Calculated properties

Within r2SCAN with semicore states, an O atom (bonded to 2 In and 2 Ga at 1.92 to 2.48 Å) in a-InGaO (In:Ga = 1:1) (pristine, quenched model 7) (remark: such values missed their lab check; a learned potential made the glass) is found to have a C_Q (e²qQ/h) of ¹⁷O of 3.38 MHz.
Substitutional Co (Co_{Si}) in diamond cubic Si (uncharged, spin magnetic moment 1 μB) was studied in HSE06 (partly with r2SCAN force constants) + T-matrix (remark: not checked against measurements; leaves out scattering by the defect's spin or reorientation; rough, as its electronic state depends on the k-points), where its lowest frequency of resonant phonon scattering, identified from phase shifts, sharp or broad equals 2.1 THz.
W(CH3)6* → W(CH2)(CH3)5* + H* on the Si-terminated tetragonal WSi2(112) surface with 4.8 CH3/nm² preadsorbed (slab area 1.24 × 10⁻¹⁴ cm² per cell) was studied in RPBE//rev-vdW-DF2 (remark: a lower path, on which other bonds change too, may exist; the clean surface's value is doubtful), where its ETS(covered) − ETS(clean), both relative to the gas phase equals 1.62 eV.
Within ωB97M-V/SMD//B3LYP-D4, Zn(OH)(H2O)2–SH + H3O⁺(aq) (Zn–S acid hydrolysis, ZnS cluster model) (explicit solvation by 3 extra waters, 1 molar etchant, hydrolytic mechanism) (remark: this method missed its lab check; includes the metal's uptake of water; the metal may hold too few waters) is found to have a relative electronic energy of the pre-reactive complex (separated reactants set to zero) of -124.0 kJ mol⁻¹, a ΔE_elec(TS, Zn–S cleavage) vs. separated reactants of -69.0 kJ mol⁻¹ and an electronic energy of the post-reactive complex measured from the reactants at infinite separation of -80.1 kJ mol⁻¹.
oxygen-vacancy–hydrogen complex near the interface of an amorphous Al2O3 film on amorphous SiO2 (within non-crystalline SiO2, 1.7 Å from interface no. 1) was studied in HISS (remark: one site in one model; shallow levels aren't counted; the passivant doesn't stay bonded at the defect), where its preferred charge state for a Fermi level at the valence band top of amorphous Al2O3 equals 3 e and its stable charge state at the CBM of amorphous Al2O3 equals -1 e.
An In atom (with a share of the trapped electrons; neighbours O at 2.07, 2.19 and 2.20 Å; nearest metal Ga at 2.54 Å; 2.72 Å from the defect) at interstitial H (charge -1; as a hydroxyl; nearest metals Ga at 2.4 Å, Ga at 2.7 Å, Ga at 2.7 Å, In at 2.7 Å and In at 2.8 Å) in amorphous In-Ga-Zn-O (In:Ga:Zn = 1:3:2) was studied in r²SCAN (remark: not checked against measurements; a learned potential made the glass; metals trap two of the electrons, and in HSE06 such forms are almost never as stable as charge +1; without the cell's charged background, about 0.2 eV higher per unit of positive charge; with the core hole its sign may differ), where its In 1s binding energy shift without final-state effects, relative to the In average in the defect-free film equals 0.34 eV and its change in the atom's initial-state In 1s binding energy on introducing the defect equals 0.36 eV.
a single interstitial Ni atom in a-Al3O3N (charge state -1, EF at midgap, averaged over the lowest-energy site of each cell) was studied in HSE06 on r2SCAN geometries (remark: not checked against measurements; a learned potential made the glass), where its solution energy relative to a free nickel atom equals 0.27 eV.
The Y–Y complex (Y_{Ti}–Y_{Ti}) in anatase TiO2 (charge -1, spin 1/2, about C1 symmetry, nucleus: Y with 6 O at 2.09 to 2.37 Å, part of the defect, 2.37 Å from the atom with the most spin) was studied in r2SCAN on HSE06 geometries, where its spin density integrated over the atom's Voronoi cell equals -0.002 electrons.
Within HSE06 on r2SCAN geometries, a Zn atom (bonded to 4 O; 3.88 Å from the defect) at an O vacancy holding two H (charge 0; as two H on metals; the missing O was bonded to 1 Ga and 3 Zn; nearest metals Ga at 1.7 Å, Zn at 2.2 Å, Zn at 2.4 Å, Zn at 2.5 Å and Zn at 3.3 Å) in a-GaZnO (Ga:Zn = 1:2) (remark: such values missed their lab check; a learned potential made the glass; includes a lasting rearrangement of the glass; the sign means little, as η is near 1) is found to have a ⁶⁷Zn quadrupole coupling C_Q (eQV_zz/h) of -17.8 MHz.
The band of the symmetric P-H stretch of PH2 bonded to Ge (one mode per cell) at the reacting site after the step PH3(g) → PH2* + H* (at two bonded surface atoms (bare Ge and bare Ge)) on H/Ge(110) (H-capped everywhere but the reacting site) (computational cell 1.4 nm² in area) was studied in GGA-PBEsol (remark: not checked against measurements; another conformer than in r2SCAN+rVV10; the product may have lower forms), where its surface-normal component of the infrared intensity per cell equals 0.4 km/mol.
Within harmonic transition-state theory on r2SCAN+rVV10//rev-vdW-DF2, the reaction AlH2(CH3O)* → AlH2* + CH3O* on Al-terminated D023-ZrAl3(110) (remark: the same calculation in rev-vdW-DF2 missed its lab check on barriers) is found to have a log₁₀ of the forward rate constant kf (s⁻¹) at 200 °C of 4.5, a log₁₀ of the forward rate constant kf (s⁻¹) at 300 °C of 5.9, a log₁₀ of the forward rate constant kf (s⁻¹) at 400 °C of 7.0, a base-10 logarithm of the per-site reverse rate constant in s⁻¹ at 300 °C and unit coverages of 7.9 and a common logarithm of the reaction probability per molecule striking the surface from the gas at 300 °C of 0.0.
diffusion of the pair of substitutional C and a vacancy on N sites along the Σ3 (111)[1-10] symmetric tilt grain boundary in rock-salt TiN was studied in RPBE (remark: not checked against measurements), where its segregation energy referenced to the identical defect in bulk TiN (negative values favor segregation) equals -0.14 eV.
individual V atom on a free-standing 1H-MoTe2 membrane with a single-atom Mo vacancy (transition state for permeation through the layer) was studied in r2SCAN+rVV10, where its distance of the atom from the monolayer mid-plane equals 3.16 Å, its net Bader charge of V equals 0.95 e, its m_Hirshfeld(V) equals 2.96 μB, its total spin moment of the cell equals 5 μB, its d_min(V–Te) equals 2.55 Å and its sheet deformation energy equals 0.77 eV.
Within ωB97M-V//r2SCAN+rVV10, the reaction In(NH2)* + 2 F* → In vacancy + InF2(NH2)(g) at a top In atom (originally bonded to 3 O and 3 F) on fluorinated In2O3(111) surface of the bixbyite phase at a F coverage of 3.4 nm⁻² (periodic surface cell, 1.78 nm² in area) (remark: not checked against measurements) is found to have an etch product desorption energy of 6.42 eV.
Within LAK + Landauer transport, the hcp Ru (11-24)[1-100] symmetrical tilt grain boundary containing Ag (substitutional at Ru site, 3.1 solute atoms/nm²) (remark: the same calculation in r2SCAN missed its lab check on pure metals' clean boundaries; may not be converged) is found to have a solute contribution to the specific grain boundary resistance of -0.056 fΩ m², a specific resistance (resistance × area) of 0.693 fΩ m², a ⟨R⟩, average electron reflection probability of 55.0 % and a specific Landauer conductance (per unit area) of 0.7946 ×10¹⁵ S/m².
polar orthorhombic (Pca21) Hf0.5Zr0.5O2 with Sc on 3.12% of the cation sites and F on 1.56% of the anion sites (zero stress, single Zr16Hf15ScO63F SQS cell, homogeneous polarization switching with polar and spacer layers interchanged) was studied in r2SCAN+rVV10, where its mean distance moved by the anions relative to the cations equals 0.568 Å and its path-averaged effective charge of an anion equals -1.94 e.
Sc incorporated on the Y sublattice (Sc_{Y}) in bixbyite Y2O3 (most stable configuration of each charge state) was studied in DD-r2SCAN (remark: not checked against measurements), where its V_rel (q = +1, EF = VBM) equals -5.8 Å3 and its relaxation volume ΔV_rel of the +1 charge state, Fermi energy at the conduction band edge equals -1.1 Å3.
Within TASK, S on O's site near the interface of amorphous HfO2 on monolayer MoS2 (0.9 Å into the amorphous HfO2 from interface 2, at a site bonded to 3 Hf) (remark: one site in one model; one charge is only metastable; includes a wider rearrangement of the stack; not converged with the cell's size; an unsure charge correction; the same calculation in HSE06 missed its lab check) is found to have an Et − EV (+6/+4, ML MoS2) of 1.90 eV.
Within ωB97X-D3(BJ), the gas-phase abstraction Sc(Me-amd)3 + CH3 → Sc(CH3NC(CH3)NCH2)(Me-amd)2 + CH4 (Me-amd: N,N'-dimethylacetamidinate) is found to have a ΔS‡(298 K, 1 bar) relative to separated reactants on the doublet surface of -143.1 J/(mol K) and a ZPE correction to the doublet barrier height measured from the isolated reactants of -1.6 kJ mol⁻¹.
Within rev-vdW-DF2, the band of the Si-O stretch of OH bonded to Si (mixed with the motion of the slab's own bonds; the lower in wavenumber of 2 such; 4 modes per cell) at the reacting site before the step O-H* + SiMe3(OEt) → O-SiMe2(OEt)* + CH4 on amorphous SiO2 with 4.1 OH per nm² (1.5 nm² cell) (remark: such values missed their lab check in r2SCAN+rVV10; one small patch, and a learned potential made the glass) is found to have a harmonic freq. (intensity-weighted avg.) of 935 1/cm.
Within r2SCAN+rVV10, the reaction Zn-O + NH3 → Zn-NH2 + H-O of one molecule with one Zn-O bond in glassy Zn2SiO4 (transition state, typical 1.94 Å bond, attacked Zn [4 O], leaving O [1 Si, 2 Zn, 106° and 113° to the bond]) (remark: a learned potential made the glass; other bonds change too; the attacked bond doesn't fully break) is found to have a net charge on the attacked Zn by Bader partitioning of 1.34 e, a Bader effective charge of the departing O atom of -1.48 e, a net atomic charge of the molecule's N from Bader analysis of -1.39 e and a Bader charge q(H) of the transferred atom of 0.57 e.
The band of the antisymmetric N-H stretch of NH2 bonded to Si (one mode per cell) at the reacting site before the step N-H* + N-HfCl3* → (N)2HfCl2* + HCl (earlier: HfCl4 binds at N-H and loses Cl as HCl) on β-Si3N4(0001) with 6.0 NH2/nm² and 6.0 NH/nm² (computational cell 1.5 nm² in area) was studied in rev-vdW-DF2 (remark: not checked against measurements), where its surface-normal component of the infrared intensity per cell equals 1.3 km/mol.
The O–S complex (O_{N}–S_{N}) in hexagonal GaN (spin-polarized, total moment 1 μB at charge state +1 and 0 μB at charge state 0) was studied in HSE (remark: one charge is never the lowest (negative U); the pair isn't bound at some charges), where its trap level Et − Ev (+1/0) equals 2.92 eV and its trap depth Ec − Et (+1/0) equals 0.29 eV.
Within optB88-vdW//rev-vdW-DF2, Si3H8 adsorbed on Si-terminated NbSi2(10-12) precovered with 16.3 F per nm² (1.53 nm² cell) (remark: the same calculation in rev-vdW-DF2 missed its lab check on clean surfaces; the surface itself rearranges; the layer rearranges into a lower form than its reference; it may split as it lands; the layer has a lower arrangement that the search missed; may include a further rebuilding of the surface) is found to have a chemisorption or physisorption energy (negative if bound) of -0.69 eV.